Simulation summary

Calculations on tetragonal Os2IrSi4 (I41/a) with DFT-r2SCAN yield a crystallographic density Dx of 11.06 g/cm3, a ΔE vs. competing phases of 153 meV/atom, a crystal binding energy relative to isolated atoms of 6.38 eV/atom and a Fermi-level density of states of 0.55 per eV per atom.
Calculations on triclinic Ba2SrCoO4(O2) (P-1) with r²SCAN+U yield a crystallographic density Dx of 5.10 g/cm3 and a ΔE vs. competing phases of 58 meV/atom.
With r²SCAN+U, we obtain for V2W2O11 (C2/m) a crystallographic density Dx of 5.43 g/cm3 and a ΔE vs. competing phases of 21 meV/atom.
Calculations on tetragonal LaNiGe3 (I4mm) with DFT-r2SCAN yield a crystallographic density Dx of 7.34 g/cm3, a crystal binding energy relative to isolated atoms of 4.68 eV/atom and a Fermi-level density of states of 0.223 per eV per atom.